CaZnO2 (space group I41/amd) was studied in PBEsol, where its conduction-band effective mass equals 0.34 m_0. Within LDA, TiSiC2 (space group P3m1) (-1% biaxial strain in the (0001) plane) is found to have a conduction-band effective mass of 0.88 m_0. SrZrO3 (space group Pm-3m, #221) (lattice fixed to that of SrTiO3) was studied in optB88-vdW, where its conduction-band effective mass equals 0.43 m_0. Within PBEsol, ordered Mg0.2Zn0.8S (space group R3m, #160) (-1.5% biaxial strain parallel to (0001)) is found to have a conduction-band effective mass of 0.18 m_0.